Calculated properties

Compound  Symmetry  System  Theory  Adsorption energy of CO by HSE06+D4 [eV]
GeSiS3  P2_1/c  (1 0 0)-oriented surface  the study of adsorption in HSE06+D4 (starting from r2SCAN+rVV10's structures)  -0.17